DFT results

At the MACE-MPA-0 (machine-learned potential) level, V2WSi6 [C222] shows a Voigt–Reuss–Hill shear modulus of 166.4 GPa, a VRH-averaged elastic modulus E of 410.4 GPa, a ν$_{H}$ of 0.233, a longitudinal sound velocity v$_{l}$ (polycrystalline) of 8.576 km s⁻¹, a S-wave velocity of the polycrystalline material of 5.062 km s⁻¹ and a θ$_{D}$ from the mean sound velocity of 711.9 K.
At the SevenNet-0 (machine-learned potential) level, VNi [Pmma] shows a Voigt–Reuss–Hill shear modulus of 39.11 GPa, a VRH-averaged elastic modulus E of 109.0 GPa, an energy relative to the CsCl-type phase of -135.3 meV atom⁻¹, a ν$_{H}$ of 0.394, a longitudinal sound velocity v$_{l}$ (polycrystalline) of 5.400 km s⁻¹ and a S-wave velocity of the polycrystalline material of 2.257 km s⁻¹.
At the PET-OMat-S (machine-learned potential) level, Mn4Fe2GaSn [Pmmm] shows a Voigt–Reuss–Hill shear modulus of 50.34 GPa, a VRH-averaged elastic modulus E of 125.2 GPa, a ν$_{H}$ of 0.243, a longitudinal sound velocity v$_{l}$ (polycrystalline) of 4.228 km s⁻¹, a S-wave velocity of the polycrystalline material of 2.463 km s⁻¹ and a θ$_{D}$ from the mean sound velocity of 345.9 K.
At the PET-MAD-S 1.6 (machine-learned potential) level, HgInGa$_{4}$S$_{8}$ [P-42m, no. 111] (remark: doubtful: it relaxed to a cell whose proportions differ from the given one's by over 8%) shows a Voigt–Reuss–Hill shear modulus of 21.39 GPa, a VRH-averaged elastic modulus E of 55.14 GPa, a C$_{11}$ of 65.51 GPa, a C$_{12}$ of 42.83 GPa, a C$_{13}$ of 28.37 GPa and a C$_{33}$ of 63.84 GPa.
At the PET-OMat-S (machine-learned potential) level, TiW$_{4}$ [I4/m, no. 87] shows a Voigt–Reuss–Hill shear modulus of 89.89 GPa, a VRH-averaged elastic modulus E of 240.8 GPa, a C$_{11}$ of 366.5 GPa, a C$_{12}$ of 195.8 GPa, a C$_{13}$ of 181.5 GPa and a C$_{33}$ of 394.5 GPa.
According to MACE-MPA-0 (machine-learned potential), HfNb2P [Cmcm] has a Voigt–Reuss–Hill shear modulus of 83.78 GPa, a VRH-averaged elastic modulus E of 218.0 GPa, a ν$_{H}$ of 0.301, a longitudinal sound velocity v$_{l}$ (polycrystalline) of 5.562 km s⁻¹, a S-wave velocity of the polycrystalline material of 2.967 km s⁻¹ and a θ$_{D}$ from the mean sound velocity of 382.0 K.
According to MACE-MPA-0+D3(BJ) (machine-learned potential), La2AsN [Fd-3m] has a Voigt–Reuss–Hill shear modulus of 37.86 GPa, a VRH-averaged elastic modulus E of 97.72 GPa, a highest phonon frequency at q = 0 for the cell used in the calculation of 262.2 1/cm, a ΔE vs. P4/mmm order of -247.6 meV atom⁻¹, a ν$_{H}$ of 0.290 and a longitudinal sound velocity v$_{l}$ (polycrystalline) of 4.386 km s⁻¹.
According to GGA-PBEsol, Ba$_{4}$Au$_{2}$SbP [P2/m, no. 10] (at the lattice parameters of Ba$_{4}$Au$_{2}$AsP) has a Voigt–Reuss–Hill shear modulus of 13.82 GPa, a VRH-averaged elastic modulus E of 36.40 GPa, a ν$_{H}$ of 0.317, a longitudinal sound velocity v$_{l}$ (polycrystalline) of 2.828 km s⁻¹, a S-wave velocity of the polycrystalline material of 1.464 km s⁻¹ and a θ$_{D}$ from the mean sound velocity of 148.8 K.
At the PET-OMat-S (machine-learned potential) level, Lu$_{3}$NiGa$_{2}$In$_{3}$ [P-62m, no. 189] shows a Voigt–Reuss–Hill shear modulus of 49.78 GPa, a VRH-averaged elastic modulus E of 123.0 GPa, a C$_{11}$ of 140.5 GPa, a C$_{12}$ of 42.21 GPa, a C$_{13}$ of 56.53 GPa and a C$_{33}$ of 107.6 GPa.
At the vdW-DF-cx level, CdHg$_{2}$S$_{2}$Se [R3m, no. 160] shows a Voigt–Reuss–Hill shear modulus of 10.61 GPa, a VRH-averaged elastic modulus E of 29.96 GPa, a C$_{11}$ of 74.20 GPa, a C$_{12}$ of 52.54 GPa, a C$_{13}$ of 43.97 GPa and a C$_{33}$ of 78.13 GPa.
According to MACE-MPA-0 (machine-learned potential), CdSnAsSb [Cc, no. 9] has a Voigt–Reuss–Hill shear modulus of 12.33 GPa, a VRH-averaged elastic modulus E of 33.60 GPa, a ν$_{H}$ of 0.362, a longitudinal sound velocity v$_{l}$ (polycrystalline) of 3.235 km s⁻¹, a S-wave velocity of the polycrystalline material of 1.502 km s⁻¹ and a θ$_{D}$ from the mean sound velocity of 157.8 K.
According to PET-OMAD-S (machine-learned potential), Sb4SSe5 [C2/m] has a Voigt–Reuss–Hill shear modulus of 17.22 GPa, a VRH-averaged elastic modulus E of 43.74 GPa, a ν$_{H}$ of 0.270, a longitudinal sound velocity v$_{l}$ (polycrystalline) of 3.129 km s⁻¹, a S-wave velocity of the polycrystalline material of 1.755 km s⁻¹ and a θ$_{D}$ from the mean sound velocity of 193.5 K.